Calculated properties

(112̄0) face of alpha-AlF₃, reaction Al* + 3 F* + SiI4(g) → Al vacancy + AlF2I(g) + SiFI3(g) at a top Al atom (originally bonded to 5 F), in-plane supercell area: 1.39 nm2 / ωB97M-V//r2SCAN+rVV10 (remark: r2SCAN+rVV10 missed its lab check on which materials etch) / overall reaction energy per atom removed: 3.80 eV
fluorinated monoclinic ZrO2(-111), with 18.0 F per nm², reaction Zr* + 4 F* + 4 CH3SH(g) → Zr vacancy + Zr(SCH3)4(g) + 4 HF(g) at a top Zr atom (originally bonded to 6 F; already out on the surface, 6.4 Å from its lattice site), in a rebuilt form of the surface, 1.33 nm² cell / rev-vdW-DF2//r2SCAN+rVV10 (remark: r2SCAN+rVV10 missed its lab check on which materials etch; the surface has many rebuilt forms, and lower ones may exist; the surface is metastable, as it has a lower form) / overall reaction energy per atom removed: 5.58 eV
(100) surface of β-ZrF₄, reaction Zr* + 4 F* + en(g) → Zr vacancy + ZrF4(en)(g) (en = ethylenediamine) at a top Zr atom (originally bonded to 6 F), in-plane supercell area: 1.54 nm2 / RPBE//r2SCAN+rVV10 (remark: not checked against measurements) / overall reaction energy per atom removed: -0.44 eV